First-principles data

At the DFT-HSE06 level, the Cᵢ–Pt_Si pair in c-silicon (charge -1, spin 1/2, about Cs symmetry, nucleus: Si with 1 C at 1.87 Å, 3 Si at 2.30 to 2.51 Å and 1 Pt at 2.40 Å, 1.87 Å from the atom with the most spin, mean of 2 alike) (remark: the isotropic part lacks core polarization) shows an isotropic hyperfine constant a(²⁹Si) of 28.2 MHz and an A_dip(²⁹Si) (A∥ = A_iso + 2A_dip) of -0.77 MHz.

According to DD-PBE0 on HSE06 geometries, the P_Si–Mg_Si pair in low quartz (silica) (charge 0, spin 1/2, about C1 symmetry, nucleus: Si with 4 O at 1.60 to 1.65 Å, 1.65 Å from the atom with the most spin) (remark: HSE06, which gave the structure, may spread the hole too far; the isotropic part lacks core polarization) has an isotropic hyperfine constant a(²⁹Si) of 39.0 MHz and an A_dip(²⁹Si) (A∥ = A_iso + 2A_dip) of -0.92 MHz.

At the DFT-HSE06 level, the V_Si–Cl_C pair in 4H-silicon carbide (P6₃mc, hexagonal) (4H polytype, charge +2, spin 3/2, on the hexagonal site of Si and the quasi-cubic site of C, about Cs symmetry, nucleus: Si with 4 C at 1.84 to 1.89 Å, 1.84 Å from the atom with the most spin, mean of 4 alike) (remark: a state with opposed spins is lower; the ground state is unsure; the isotropic part lacks core polarization) shows an isotropic hyperfine constant a(²⁹Si) of 11.0 MHz and an A_dip(²⁹Si) (A∥ = A_iso + 2A_dip) of 0.23 MHz.

According to DFT-HSE06, the point defect Zr_Si in beta-silicon nitride (P6₃/m, hexagonal) (charge -1, spin 1/2, about Cs symmetry, nucleus: Si with 4 N at 1.67 to 1.76 Å, 2.93 Å from the atom with the most spin, mean of 2 alike) (remark: the isotropic part lacks core polarization) has an isotropic hyperfine constant a(²⁹Si) of -1.40 MHz and an A_dip(²⁹Si) (A∥ = A_iso + 2A_dip) of -3.99 MHz.